Calculated properties

We ran rev-vdW-DF2 on CH3CCH2 adsorbed on Al-terminated Ni2Al3(10-11) and found that its smallest bond length between C of the adsorbate and Al of the surface is 2.02 Å, its d_max(C-H) within the adsorbate is 1.13 Å and its max. C-C bond length (adsorbate) is 1.53 Å.
When the decomposition of SiH3N(CH3)2* to SiH2N(CH3)2* + H* over silicon-terminated tetragonal MoSi2(112) with preadsorbed fluorine (14.5 atoms/nm²) (supercell area of 1.24 nm²) is calculated with harmonic transition-state theory on r2SCAN+rVV10//rev-vdW-DF2 (remark: the same calculation in rev-vdW-DF2 missed its lab check on clean surfaces' barriers; the surface itself rearranges; the layer has a lower arrangement that the search missed; the barrier may be too high, as the path starts above the reactants' lowest state; the layer rearranges into a higher form than its reference, and a lower one may exist; may include a further rebuilding of the surface; may be too fast, as any rise to the separated fragments isn't counted), the base-10 logarithm of the forward reaction rate constant in s⁻¹ at 200 °C is 1.5, the base-10 logarithm of the forward reaction rate constant in s⁻¹ at 300 °C is 3.6 and the base-10 logarithm of the forward reaction rate constant in s⁻¹ at 400 °C is 5.1.
When an O atom (bonded to 3 In and 1 Zn; 3.97 Å from the defect) at an O vacancy holding one H (charge -1; as H on metal; the missing O was bonded to 3 In; nearest metals In at 1.7 Å, In at 1.9 Å, In at 2.2 Å, In at 3.3 Å and In at 3.7 Å) in In-Zn-O in the amorphous phase (In:Zn at. ratio 2:1) is calculated with r2SCAN (remark: not checked against measurements; a learned potential made the glass; it may ionize in a larger cell; metals trap two of the electrons, and in HSE06 such forms are almost never as stable as charge +1; without the cell's charged background, about 0.2 eV higher per unit of positive charge; with the core hole its sign may differ), the O 1s binding energy shift in the initial-state approximation, relative to the O mean in the pristine film is -0.07 eV and the O 1s binding energy shift in the initial-state approximation, relative to the same atom without the defect is -0.07 eV.
When interstitial Cl in amorphous In-Zn oxide (In:Zn = 1:1) is calculated with HISS (remark: a learned potential made the glass; not checked against measurements; a lower hop is often missed; one hop doesn't show how mobile it is), the standard deviation over sites of the lowest single-hop barrier for Cl migration, charge -1 is 0.76 eV.
When an O atom (bonded to 3 Ga; 3.33 Å from the defect) at interstitial H (charge -1; as a hydroxyl; nearest metals Ga at 2.4 Å, Ga at 2.5 Å, Ga at 2.6 Å, Ga at 2.6 Å and Ga at 2.9 Å) in Ga-Zn-O in the amorphous phase (Ga:Zn at. ratio 5:1) is calculated with HSE06 on r2SCAN geometries (remark: such values missed their lab check; a learned potential made the glass; metals trap two of the electrons; includes a lasting rearrangement of the glass), the ¹⁷O quadrupolar coupling constant C_Q is 5.18 MHz.
We ran r2SCAN on r2SCAN+rVV10 geometries on an O atom (in CHO2; bonded to C; accepting an H bond from O) of reacted HCOOH (split into CHO2 (on La) and H (on O)) on hydroxyl-covered hexagonal La2O3(0001) bearing 10.0 OH groups per square nanometer (surface coverage 0.83 nm⁻²) (remark: one of several forms of this termination; the surface is metastable, as it has a lower form; other products may be lower; a little less sure, as it converged slowly) and found that its Bader charge of O with the core hole (hole charge included) is -0.69 e and its Bader electron gain ΔN of the adsorbate in response to core ionization (overestimates the transferred charge) is 0.14.
When the vapor-phase ligand metathesis of HfF4 with Ga(CH3)3 giving Hf(CH3)F3 and Ga(CH3)2F is calculated with collision-limit rate theory on ωB97M-V//ωB97X-D3(BJ) (remark: not checked against measurements; no saddle was found, and the real rate may be far lower), the common logarithm of an upper bound on the second-order rate coefficient in cm³ molecule⁻¹ s⁻¹ at 100 °C in the infinite-pressure limit is -19.8, the common logarithm of an upper bound on the second-order rate coefficient in cm³ molecule⁻¹ s⁻¹ at 200 °C in the infinite-pressure limit is -17.3, the common logarithm of an upper bound on the second-order rate coefficient in cm³ molecule⁻¹ s⁻¹ at 300 °C in the infinite-pressure limit is -15.7 and the common logarithm of an upper bound on the second-order rate coefficient in cm³ molecule⁻¹ s⁻¹ at 400 °C in the infinite-pressure limit is -14.5.
We ran r2SCAN on a Ge–O defect pair (Ge_{Ga}–O_{i}) in beta-Ga2O3 (charge +1, at a 6-fold site of Ga and a 3-fold site of O, C1 symmetry, atom: the defect's O, with 1 O and 1 Ge as neighbours) and found that its largest eigenvalue of the on-site force-constant matrix (all other atoms held fixed) is 38.6 eV/Å², its self-force constant along the middle principal axis with the rest of the lattice frozen is 16.5 eV/Å² and its minimum principal value of the onsite force-constant tensor Φii (all other atoms clamped) is 2.98 eV/Å².
We ran G0W0@ωB97X-D3(BJ)//ωB97X-D3(BJ) on gaseous Si(NH2)(OMe) (name: amido(methoxo)silicon) (remark: not checked against measurements) and found that its negative of the energy of occupied level 9 relative to vacuum, counted from the highest, degenerate levels grouped is 22.6 eV, its negative of the energy of occupied level 10 relative to vacuum, counted from the highest, degenerate levels grouped is 26.9 eV and its negative of the energy of occupied level 11 relative to vacuum, counted from the highest, degenerate levels grouped is 31.1 eV.
When a substitutional Pt impurity at the Zn site (Pt_{Zn}) in ZnO (charge -1, spin 1/2, about Cs symmetry, nucleus: Zn with 4 O at 1.95 to 2.02 Å, 3.73 Å from the atom with the most spin) is calculated with HSE06 (remark: the isotropic part lacks core polarization), the isotropic hyperfine coupling constant of ⁶⁷Zn is 7.69 MHz and the ⁶⁷Zn dipolar hyperfine coupling T (A∥ = a_iso + 2T) is 0.69 MHz.
When the reaction Si2H6* → 2 SiH3* on Ni/Si-terminated NiSi(111) precovered with 1.9 (EtCp) per nm² (supercell area of 1.54 nm²) is calculated with RPBE//rev-vdW-DF2 (remark: not checked against measurements), the ΔE_rxn (species adsorbed separately) is -1.38 eV.
When HF/H3O⁺-mediated Hf–O bond cleavage in Hf(OH)3–OZr(OH)3 in water, a cluster model of doped or mixed HfO2 (etchant conc. 1 M, its parts pre-associated, 3 added explicit waters, alternate to the lowest path located, metal takes up the entering group first) is calculated with PBE0-D3(BJ)/SMD//B3LYP-D4 (remark: this method missed its lab check; the metal has fewer neighbors than in many solids, so may react far more easily than its film; the metal may hold too few waters; ωB97M-V's barriers on metals are below measured ones; forms with a further bridge, which can be much lower, were left out), the overall free-energy barrier ΔG‡ (25 °C, largest climb from the reactants or any earlier minimum) is 54.2 kJ/mol.
We ran ωB97M-V//ωB97X-D3(BJ) on the abstraction reaction Hf(CH3O)4 + CH3 → Hf(CH3O)3(HCHO) + CH4 in the gas phase (remark: this method missed its lab check on transition metals' reaction enthalpies) and found that its enthalpy change from reactants to products at 298 K is -46.5 kJ/mol, its Gibbs free energy of the products relative to the reactants at 100 °C and 1 bar is -57.2 kJ/mol, its Gibbs free energy of the products relative to the reactants at 200 °C and 1 bar is -60.2 kJ/mol, its Gibbs free energy of the products relative to the reactants at 300 °C and 1 bar is -63.2 kJ/mol and its Gibbs free energy of the products relative to the reactants at 400 °C and 1 bar is -66.2 kJ/mol.
We ran r2SCAN on GaAs (space group F-43m) doped with 3.4×10²⁰ cm⁻³ Zr occupying 1.56% of the Ga sublattice (r2SCAN cell size and shape kept as before doping, periodically spaced neutral dopants, local point group -43m) (remark: not checked against measurements) and found that its interatomic distance from Zr averaged over its first nearest neighbors (1NN) is 2.595 Å, its Zr off-centering distance is 0.00 Å, its total magnetization per dopant atom is 0.93 Bohr magnetons and its mean undoped-host bond length at the substitution site is 2.454 Å.
We ran HSE06-D3(BJ)//r2SCAN+rVV10 with a ωB97M-V cluster correction on the etch step (*O)SiF3 + HF(g) → *OH + SiF4(g) (HF breaking the last Si-O back bond, with a neighbouring group of the surface as the proton's relay; once the site has reacted with 2 HF) on amorphous SiO2 with 1.4 free OH per nm² (at the Si that starts bonded to F at 1.56, F at 1.57, F at 1.58 and O at 1.59 Å, whose 1.59 Å bond breaks, 1.45 nm² cell) (remark: not checked against measurements; one patch of a glass that a learned potential made; one site of one small amorphous model; the surface is metastable, as it has a lower form) and found that its pre-reaction adsorption energy (negative = favorable) is -0.41 eV, its net energy change from isolated reactants to isolated products is 0.10 eV, its reaction energy before product desorption (relative to isolated reactants) is -0.44 eV and its desorption energy of the gas-phase product is 0.54 eV.
When a bilayer of α-In2Se3-type In2Te3 (fourfold side down) in AbBcA AbBcA stacking (sites lettered from the bottom, anions in capitals) is calculated with r2SCAN+rVV10 (remark: not checked against measurements; rough, as the gap is nearly or fully closed; a layer's own planes slip at some shifts, so it may keep its form only by symmetry), the energy relative to AbBcA BcCaB stacking is 114.44 meV per unit cell, the d_int (distance between the layers' facing atomic planes) is 4.224 Å and the potential step (top vacuum minus bottom vacuum) is -1866.0 mV.